DFT results

Q: What does DFT-PBEsol give for a neutral interstitial hydrogen atom (Hᵢ) in Mo₂NbCN₂ (P3m1) (24-atom cell)?
A: The D(E) averaged from about 0.4 eV below to about 0.4 eV above E_F is 0.330 states/eV per atom.

Task: estimate the DFT-PBEsol result for MoTiSi₂ (P2₁/m).
Answer: atomic volume 14.2 Å³ per atom

Task: estimate the DFT (LDA) result for FeNiSi2 (Pmn21) (remark: doubtful).
Answer: D(E) averaged from about 0.2 eV below to about 0.2 eV above E_F 0.178 states/eV per atom

Q: What does DFT-HSE06 give for ordered Cd₀.₅Hg₀.₅Te(110) (Pmc2₁) (11.9 Å film)?
A: The calculated minimum direct band gap is 1.423 eV.

Q: What does vdW-DF-cx give for Ga2In2AsSb3 (Cm)?
A: The atomic volume is 30.9 Å³ per atom.

Q: What does DFT-r2SCAN give for ordered CdS₀.₅Se₀.₅ (P3m1)?
A: The length of lattice vector a is 4.254 Å and the unit cell dimension c is 13.86 Å.

Q: What does DFT-PBE give for the (110) surface of RuIrNiCu (Pmm2) (8.7 Å film)?
A: The γ_surf is 2.05 J m-2.

Task: estimate the optB86b-vdW result for TaMoSe4 (P-6m2).
Answer: D(E) averaged from about 0.4 eV below to about 0.4 eV above E_F 0.369 states/eV per atom